{"formula": "AlCs₃H₄I₂", "sg": "P4/nbm", "xc": "r²SCAN", "net spin moment [μB/atom]": 0.00}
{"formula": "Cs2InSbCl6", "sg": "R-3", "xc": "HSE06", "calculated direct gap Eg^dir [eV]": 1.39}